Calculations on Hf substituting for Ta (HfTa) (site 1 of 3) in Ta2S3 (P6322) (1 of 24 replaced) with hybrid DFT (HSE06) yield a density of states within about 0.4 eV of the Fermi level of 0.376 states/eV per atom.

With hybrid DFT (HSE06), we obtain for a neutral Se-on-Sn antisite defect (SeSn) in SnHgSe (Cmme) (24-atom supercell) (remark: doubtful: the cell's symmetry or starting geometry may have kept it from a lower structure) a density of states within about 0.4 eV of the Fermi level of 0.177 states/eV per atom.

With optB86b-vdW, we obtain for PtSn2TiS8 (P2/m) a density of states within about 0.4 eV of the Fermi level of 0.218 states/eV per atom.

With hybrid DFT (HSE06), we obtain for GaPt2La (Pnma) a density of states within about 0.4 eV of the Fermi level of 0.415 states/eV per atom.

Calculations on a neutral interstitial H atom (H_i) in PtTaTe5 (Cmcm) (42-atom supercell) with HSE06+D3(BJ) yield a density of states within about 0.4 eV of the Fermi level of 0.202 states/eV per atom.

With DFT (r2SCAN), we obtain for Al6Cu3Ni2Co (Cmmm) a density of states within about 0.4 eV of the Fermi level of 0.271 states/eV per atom, a spin polarisation near the Fermi level of -10.36 % and a largest spin moment on one atom of 0.776 μB.

Calculations on B substituting for Ga (BGa) (site 4 of 6) in Ga6N3P2As (Pm) (1 of 12 replaced) with HSE03 yield a density of states within about 0.4 eV of the Fermi level of 0.022 states/eV per atom.

With DFT (PBEsol), we obtain for a neutral Ru vacancy (site 1 of 3) in Y2Ru3PtSi4 (P-4m2) (30-atom cell) a density of states within about 0.4 eV of the Fermi level of 0.470 states/eV per atom.

Calculations on Al3Cu2Sc (P6/mmm) with hybrid DFT (HSE06) yield a density of states within about 0.4 eV of the Fermi level of 0.201 states/eV per atom.

Calculations on AlCu2Ni3 (P-3) with DFT (r2SCAN) yield a density of states within about 0.4 eV of the Fermi level of 0.812 states/eV per atom.

Calculations on Sn substituting for Ge (SnGe) in RhZr4Ge (I422) (1 of 4 replaced) with rev-vdW-DF2 yield a density of states within about 0.4 eV of the Fermi level of 1.033 states/eV per atom.

Calculations on P substituting for C (PC) (next to 3 Hf and 3 Ti) in Ti2WHfC4 (R-3m) (1 of 16 replaced) with DFT (r2SCAN) (remark: doubtful: the cells may differ in a second way, such as a distortion that only some of them made, so their differences needn't come from the stated change) yield a density of states within about 0.4 eV of the Fermi level of 0.213 states/eV per atom.

With r²SCAN+SOC, we obtain for a neutral Zn monovacancy (VZn) in ZnZrSc2 (P4/mmm) (32-atom supercell) a density of states within about 0.4 eV of the Fermi level of 1.038 states/eV per atom.

Calculations on a neutral Zn monovacancy (VZn) (site 4 of 5) in AlZn7Sr2 (P-4m2) (30-atom supercell) with DFT (PBEsol) (remark: doubtful: it relaxed to a cell whose proportions differ from the given one's by over 8%) yield a density of states within about 0.4 eV of the Fermi level of 0.492 states/eV per atom.

With TM, we obtain for a neutral interstitial F atom (F_i) in RhIrBaO6 (P312) (27-atom supercell) a density of states within about 0.4 eV of the Fermi level of 0.542 states/eV per atom.

With r²SCAN+rVV10, we obtain for a neutral Mn vacancy in YMnSi (Pnma) (24-atom cell) a density of states within about 0.4 eV of the Fermi level of 0.560 states/eV per atom, a spin polarisation near the Fermi level of -9.59 %, a net spin moment of the cell of 3.62 μB and a largest spin moment on one atom of 3.812 μB.

Calculations on Zn2La5Te (I4/mcm) with DFT (PBEsol) yield a density of states within about 0.4 eV of the Fermi level of 1.242 states/eV per atom.

With DFT (PBEsol), we obtain for Ga4Co4Fe4NbTa3 (P-43m) a density of states within about 0.4 eV of the Fermi level of 0.617 states/eV per atom, a spin polarisation near the Fermi level of 50.12 %, a largest spin moment on one atom of 0.572 μB, a magnetocrystalline anisotropy (positive for an easy axis) of 0.000 meV/atom, a magnetocrystalline anisotropy per volume (positive for an easy axis) of 0.000 MJ/m³ and an orbital moment of the most magnetic element of 0.000 μB.

Calculations on Ga substituting for Si (site 1 of 2) in Ta2MoSi2C5 (P3m1) (1 in 8) with r²SCAN+SOC yield a density of states within about 0.4 eV of the Fermi level of 0.386 states/eV per atom.

Calculations on L12 titanium trialuminide (Pm-3m) with N12-SX yield a density of states within about 0.4 eV of the Fermi level of 0.442 states/eV per atom.

Calculations on Ti substituting for vanadium (Ti_V) in W2VB2 (P4/mbm) (1 of 6 replaced) with r²SCAN+SOC yield a density of states within about 0.4 eV of the Fermi level of 0.409 states/eV per atom.

Calculations on MoTaS2Te2 (Pm) with rVV10 yield a density of states within about 0.4 eV of the Fermi level of 0.597 states/eV per atom.

With DFT (r2SCAN), we obtain for a neutral Zn monovacancy (VZn) in ZnAgPd2 (Fm-3m) (32-atom supercell) a density of states within about 0.4 eV of the Fermi level of 0.209 states/eV per atom.

Calculations on Zr substituting for Nb (ZrNb) (8-fold site) in W4Nb5 (I4/mmm) (1 of 15 replaced) with AM05 yield a density of states within about 0.4 eV of the Fermi level of 0.855 states/eV per atom.